Simulation summary

[rev-vdW-DF2] bare α-Al2O3(0001), ordered monolayer of the carboxylic acid C19H38O2 (R-COOH → RCOO* + H*, R = octadecyl, H* on a surface anion), 5.11 molecules per nm², 1 per cell (remark: not checked against measurements): energy change per molecule on reaction of the gas with the uncoated surface (negative if energy is released) = -3.51 eV, grafting energy per unit area from the vapour onto the ungrafted surface (negative = favourable) = -17.9 eV/nm²
[optB88-vdW on rev-vdW-DF2 geometries] bare (110)-oriented molybdenum surface, ordered monolayer of the thiol C11H24S (R-SH → RS* + ½ H2, R = undecyl), 4.09 × 10¹⁴ molecules/cm², 2 per cell (remark: not checked against measurements): energy change per molecule on reaction of the gas with the uncoated surface (negative if energy is released) = -3.61 eV